pre-reactive complex for the protonolysis reaction TiF4 + HCOOH → Ti(HCOO)F3 + HF in the gas phase, 2S+1 = 1 | ωB97M-V//ωB97X-D3(BJ) (remark: not checked against measurements) | enthalpy relative to the separated reactants at 298 K -60.3 kJ/mol
gas-phase MoOF4···AlH(CH3)2 adduct formed prior to ligand exchange to MoH(O)F3 and Al(CH3)2F, 2S+1 = 1 | PW6B95-D3(BJ)//ωB97X-D3(BJ) (ωB97X-V for some structures) (remark: not checked against measurements) | enthalpy relative to the separated reactants at 298 K -66.1 kJ/mol
product complex for the gas-phase ligand-exchange reaction RuF5 + AlH(CH3)2 → RuHF4 + Al(CH3)2F, on the quartet potential energy surface | ωB97M-V//ωB97X-D3(BJ) (ωB97X-V for some structures) (remark: not checked against measurements) | enthalpy relative to the separated reactants at 298 K -483.6 kJ/mol
reactant complex of the gas-phase oxidative addition RhCp(CO) + CH3CH2I → Rh(C2H5)CpI(CO), 2S+1 = 1 | ωB97M-V//ωB97X-D3(BJ) (remark: not checked against measurements) | enthalpy relative to the separated reactants at 298 K -117.4 kJ/mol
intermediate of the gas-phase ligand exchange Co(acac)2 + BH3 → CoH(acac) + BH2OC(CH3)(CHC(CH3)(O)), quartet, with both the old and the new bonds; acac: acetylacetonate | PW6B95-D3(BJ)//ωB97X-D3(BJ) (remark: not checked against measurements) | enthalpy relative to the separated reactants at 298 K -87.0 kJ/mol
reactant complex for gas-phase oxidative addition of HCl to Co(CO)2(NO) to give CoHCl(CO)2(NO), 2S+1 = 1 | PW6B95-D3(BJ)//ωB97X-D3(BJ) (remark: not checked against measurements; spin-contaminated) | enthalpy relative to the separated reactants at 298 K 7.3 kJ/mol
an intermediate of the gas-phase ligand exchange TiI4 + AlH(CH3)2 → TiHI3 + Al(CH3)2I, singlet, with both the old and the new bonds | PBE0-D3(BJ)//ωB97X-D3(BJ) (remark: not checked against measurements) | enthalpy relative to the separated reactants at 298 K -95.9 kJ/mol
reactant complex of the gas-phase ligand exchange Cu(acac)2 + AlCl3 → Cu(acac)Cl + Al(acac)Cl2, doublet; acac: acetylacetonate | ωB97M-V//ωB97X-D3(BJ) (remark: not checked against measurements) | enthalpy relative to the separated reactants at 298 K -166.7 kJ/mol
the reactant complex of the gas-phase ligand exchange MoO2I2 + SiH3N(CH3)2 → MoO2(N(CH3)2)I + SiH3I, singlet | ωB97M-V//ωB97X-D3(BJ) (remark: not checked against measurements) | enthalpy relative to the separated reactants at 298 K -50.0 kJ/mol
the product complex of the gas-phase reaction Si(CH3)3(OCH3) + Si(NH2)4 → Si(CH3)3(NHSi(NH2)3) + CH3OH, singlet; second reactant: a molecular model of an amino group; surface modeled: silicon nitride | r2SCAN-D4//ωB97X-D3(BJ) (remark: not checked against measurements) | enthalpy relative to the separated reactants at 298 K 6.2 kJ/mol
the reactant complex of the gas-phase insertion WCl5 + SiCl2 → W(SiCl3)Cl4, doublet | ωB97M-V//ωB97X-D3(BJ) (remark: not checked against measurements; strong spin-orbit coupling is left out) | enthalpy relative to the separated reactants at 298 K -55.9 kJ/mol
product complex for the gas-phase ligand-exchange reaction MoO2Br2 + Si2H6 → MoH(O)2Br + SiH3SiH2Br, 2S+1 = 1 | r2SCAN-D4//ωB97X-D3(BJ) (remark: not checked against measurements) | enthalpy relative to the separated reactants at 298 K 46.0 kJ/mol
gas-phase complex formed between MoO2Cl2 and CH3OH prior to the addition step that gives MoO(CH3O)(OH)Cl2, 2S+1 = 1 | PBE0-D3(BJ)//ωB97X-D3(BJ) (remark: not checked against measurements) | enthalpy relative to the separated reactants at 298 K -41.5 kJ/mol
reactant complex of the gas-phase abstraction Ru(cymene)(chd) + OH → Ru(cyclo[C(CH(CH3)2)CHCHC(CH2)CHCH])(chd) + H2O, doublet; chd: 1,3-cyclohexadiene, cymene: p-cymene | PW6B95-D3(BJ)//ωB97X-D3(BJ) (remark: not checked against measurements) | enthalpy relative to the separated reactants at 298 K -132.0 kJ/mol
reaction intermediate along the gas-phase insertion pathway from SiH2(CH3)2 and SiH2 to CH3SiH(CH3)SiH3, S = 0, new bonds formed and old bonds not yet broken | PW6B95-D3(BJ)//ωB97X-D3(BJ) (remark: not checked against measurements) | enthalpy relative to the separated reactants at 298 K -85.8 kJ/mol
the reactant complex of the gas-phase silylation AlH(CH3)2 + Si2Cl6 → Al(SiCl3)(CH3)2 + SiHCl3, singlet | PBE0-D3(BJ)//ωB97X-D3(BJ) (remark: not checked against measurements) | enthalpy relative to the separated reactants at 298 K -33.4 kJ/mol
gas-phase MoO2Cl2···AlI3 adduct formed prior to ligand exchange to MoO2ClI and AlClI2, 2S+1 = 1 | r2SCAN-D4//ωB97X-D3(BJ) (remark: not checked against measurements) | enthalpy relative to the separated reactants at 298 K -75.2 kJ/mol
reactant complex of the gas-phase ligand exchange Ir(MeCp)(chd) + AlCl3 → Ir(chd)Cl + Al(MeCp)Cl2, singlet; chd: 1,3-cyclohexadiene | PW6B95-D3(BJ)//ωB97X-D3(BJ) (remark: not checked against measurements) | enthalpy relative to the separated reactants at 298 K -72.1 kJ/mol
intermediate in the gas-phase ligand metathesis MoF6 + AlH(CH3)2 → MoHF5 + Al(CH3)2F, S = 0, new bonds formed and old bonds not yet broken | r2SCAN-D4//ωB97X-D3(BJ) (remark: not checked against measurements) | enthalpy relative to the separated reactants at 298 K -118.2 kJ/mol
the product complex of the gas-phase ligand exchange GaF3 + Al(C2H5)3 → Ga(C2H5)F2 + Al(C2H5)2F, singlet | PW6B95-D3(BJ)//ωB97X-D3(BJ) (remark: not checked against measurements) | enthalpy relative to the separated reactants at 298 K -326.5 kJ/mol
pre-reaction complex of the gas-phase insertion WOF4 + SiH2 → WO(SiH2F)F3, 2S+1 = 1 | ωB97M-V//ωB97X-D3(BJ) (remark: not checked against measurements) | enthalpy relative to the separated reactants at 298 K -21.8 kJ/mol
intermediate in the gas-phase ligand metathesis AlF3 + AlI3 → AlF2I + AlFI2, S = 0, new bonds formed and old bonds not yet broken | r2SCAN-D4//ωB97X-D3(BJ) (remark: not checked against measurements) | enthalpy relative to the separated reactants at 298 K -154.3 kJ/mol
pre-reactive complex for the protonolysis reaction ScBr3 + N2H4 → Sc(NH2NH)Br2 + HBr in the gas phase, 2S+1 = 1 | PW6B95-D3(BJ)//ωB97X-D3(BJ) (remark: not checked against measurements) | enthalpy relative to the separated reactants at 298 K -155.5 kJ/mol
reactant complex for gas-phase oxidative addition of CH3OH to Ru(CO)4 to give RuH(CH3O)(CO)4, 2S+1 = 1 | PW6B95-D3(BJ)//ωB97X-D3(BJ) (remark: not checked against measurements) | enthalpy relative to the separated reactants at 298 K -25.5 kJ/mol
reactant-complex minimum on the gas-phase potential energy surface for MoCl5 + HOSiH2OSiH2OH → Mo(OSiH2OSiH2OH)Cl4 + HCl, doublet; second reactant: a molecular model of a pair of neighbouring silanols; surface modeled: silica | r2SCAN-D4//ωB97X-D3(BJ) (remark: not checked against measurements) | enthalpy relative to the separated reactants at 298 K -66.5 kJ/mol
intermediate in the gas-phase ligand metathesis TaF5 + Al(CH3)3 → Ta(CH3)F4 + Al(CH3)2F, S = 0, new bonds formed and old bonds not yet broken | PW6B95-D3(BJ)//ωB97X-D3(BJ) (remark: not checked against measurements) | enthalpy relative to the separated reactants at 298 K -112.4 kJ/mol
reactant complex for gas-phase abstraction from TiBr4 by atomic hydrogen to give TiBr3 and HBr, multiplicity = 2 | PW6B95-D3(BJ)//ωB97X-D3(BJ) (remark: not checked against measurements) | enthalpy relative to the separated reactants at 298 K -1.4 kJ/mol
product complex for the gas-phase ligand-exchange reaction IrF6 + TiCl4 → IrClF5 + TiCl3F, on the quartet potential energy surface | PBE0-D3(BJ)//ωB97X-D3(BJ) (remark: not checked against measurements; strong spin-orbit coupling is left out) | enthalpy relative to the separated reactants at 298 K -65.0 kJ/mol
reactant-complex minimum on the gas-phase potential energy surface for HfCl4 + Si(NH2)(OSiH3)3 → Hf(NH2)Cl3 + SiCl(OSiH3)3, singlet; second reactant: a molecular model of an amino group on oxide; surface modeled: silicon oxynitride | PW6B95-D3(BJ)//ωB97X-D3(BJ) (remark: not checked against measurements) | enthalpy relative to the separated reactants at 298 K -129.2 kJ/mol
reactant-complex minimum on the gas-phase potential energy surface for CH3CH2OH + SiH(NH2)3 → H2 + Si(NH2)3(OCH2CH3), singlet; second reactant: a molecular model of a hydride on nitride; surface modeled: silicon nitride | r2SCAN-D4//ωB97X-D3(BJ) (remark: not checked against measurements) | enthalpy relative to the separated reactants at 298 K -29.5 kJ/mol
product complex for the gas-phase ligand-exchange reaction NbI5 + AlH(CH3)2 → NbHI4 + Al(CH3)2I, 2S+1 = 1 | PBE0-D3(BJ)//ωB97X-D3(BJ) (remark: not checked against measurements) | enthalpy relative to the separated reactants at 298 K -146.0 kJ/mol
reactant-complex minimum on the gas-phase potential energy surface for C6H5NH2 + SiF(OSiH3)3 → HF + Si(OSiH3)3(NHC6H5), singlet; second reactant: a molecular model of a fluoride; surface modeled: silica | PW6B95-D3(BJ)//ωB97X-D3(BJ) (remark: not checked against measurements) | enthalpy relative to the separated reactants at 298 K -34.8 kJ/mol